Within PBEsol, tetragonal Cu$_2$CdZnO$_4$ (copper cadmium zinc oxide) (space group #123) is found to have an E$_{form}$ of -0.72 eV atom⁻¹.

Within WC, orthorhombic ordered Mg$_{0.75}$Zn$_{0.25}$O (space group #65) is found to have an E$_{form}$ of -2.64 eV atom⁻¹.

hexagonal CrVTe$_4$ (chromium vanadium telluride) (space group #187) was studied in LDA (remark: doubtful: it includes the strain energy of another functional's geometry), where its E$_{form}$ equals -0.19 eV atom⁻¹.

tetragonal LaAlSi (lanthanum aluminum silicide) (space group #109) was studied in PBEsol, where its E$_{form}$ equals -0.71 eV atom⁻¹.

trigonal FNi$_2$P (space group #156) was studied in PBEsol, where its E$_{form}$ equals -0.59 eV atom⁻¹.

Within MACE-MPA-0 (machine-learned potential), tetragonal EuNi$_2$As$_2$ (europium nickel arsenide) (space group #139) is found to have an E$_{form}$ of -0.74 eV atom⁻¹.

rhombohedral Mn$_2$CoAuSb$_2$ (manganese cobalt gold antimonide) (space group #160) was studied in PET-OMat-S (machine-learned potential), where its E$_{form}$ equals -0.07 eV atom⁻¹.

Within PBE, trigonal ScCu$_2$GaO$_4$ (scandium copper gallium oxide) (space group #149) (remark: doubtful: it includes the strain energy of another functional's geometry) is found to have an E$_{form}$ of -1.79 eV atom⁻¹.

tetragonal CrFe$_2$CoNi$_8$ intermetallic (space group #123) was studied in PBE, where its E$_{form}$ equals -0.04 eV atom⁻¹.

Within vdW-DF-cx, orthorhombic Ni$_3$Zn$_3$Sn$_2$ intermetallic (space group #25) is found to have an E$_{form}$ of -0.05 eV atom⁻¹.

trigonal MoPtSe$_2$Te$_2$ (space group #156) was studied in LDA, where its E$_{form}$ equals -0.21 eV atom⁻¹.

Within PET-OMat-S (machine-learned potential), orthorhombic Cd$_4$SSe$_2$Te (space group #25) (remark: doubtful: it includes the strain energy of another functional's geometry) is found to have an E$_{form}$ of -0.41 eV atom⁻¹.